DFT results

Task: estimate the r2SCAN meta-GGA result for Cd7S3Se2Te2 [Imm2].
Answer: calculated widest band gap in the vicinity of the Fermi level 0.846 eV and calculated HOMO-LUMO gap 0.846 eV